| Crystal | Symmetry | System | Functional | Remark | m_e* [m_e] | measured |
|---|---|---|---|---|---|---|
| Ba2MnS3 | Pnma | - | r2SCAN | not the ground state | 1.30 | - |
| Yb4Sb2O | I4/mmm | - | r2SCAN | - | 0.17 | - |
| copper aluminum ditelluride | No. 122 | -2.25% uniaxial strain along [001], other dimensions held | GLLB-SC | - | 0.21 | - |
| PtN2 | Pa-3 | - | TASK | - | 0.57 | - |
| CsHgInF6 | P312 | - | r2SCAN | - | 0.75 | - |
| Sc2Se2Te | No. 71 | -0.5% biaxial strain in the (001) plane | SCAN+rVV10 | - | 0.54 | - |
| CaTiPb2O6 | No. 99 | -0.75% biaxial strain in the (001) plane | r2SCAN | - | 0.40 | - |
| BaSr2Ti3O9 | No. 164 | - | r2SCAN | - | 0.62 | - |
| CdPb4Se5 | No. 139 | - | r2SCAN | - | 0.21 | - |
| MoSbF6 | No. 148 | - | mBJ | - | 0.92 | - |
| SnGe2SiSe8 | No. 81 | - | WC | - | 0.48 | - |
| PbCd4S5 | No. 160 | - | PBEsol | - | 0.22 | - |
| Pb4CdSe2Te3 | I4mm | - | mTASK | - | 0.18 | - |
| BiNS2F6 | No. 65 | +0.75% shear strain between [100] and [010] | rev-vdW-DF2 | - | 1.75 | - |
| CaSnBr4 | No. 12 | - | r²SCAN+rVV10 | - | 0.57 | - |
| RbIrS2 | No. 164 | - | PBEsol | - | 0.42 | - |
| In2S3 | R-3c | -0.75% uniaxial strain along [0001] | r2SCAN | - | 0.10 | - |
| Cs2BeSi | No. 63 | - | r2SCAN | - | 0.55 | - |
| anti-Ruddlesden–Popper Ca4Bi2O | - | +1.5% uniaxial strain along [100], other dimensions held | HSE06 | - | 0.24 | - |
| In2Al5P7 | R3m | - | PBEsol | - | 0.35 | - |
| TiGeO4 | P21/c | - | r2SCAN | - | 1.28 | - |
| C4H4N6Te5 | No. 14 | - | rVV10 | - | 1.76 | - |
| 36H-silicon carbide | - | - | GFN1-xTB (tight binding) | - | 0.75 | SiC (phase not stated): electron mass = 0.6 m_e (mean value) |
| MgTl2CdF6 | No. 123 | at 6 GPa | PBEsol | - | 0.44 | - |
| MgLa2HfO6 | No. 148 | - | PBEsol | - | 2.19 | - |
| K2CdCl2Br2 | No. 139 | - | SCAN | - | 0.47 | - |
| tetragonal SnTiO3 | No. 99 | - | AM05 | doubtful | 0.98 | - |
| CaPb2Te3 | No. 164 | - | LDA | - | 0.16 | - |
| PbMgSSe | R-3m | - | AM05 | - | 0.32 | - |
| LaAlSiO | No. 186 | - | mTASK | - | 0.29 | - |
| Zn3SSeTe | No. 44 | +1.5% uniaxial strain along [010] | r2SCAN | - | 0.14 | - |
| In4Ga2Te3Se3 | P3m1 | - | mBEEF | - | 0.14 | - |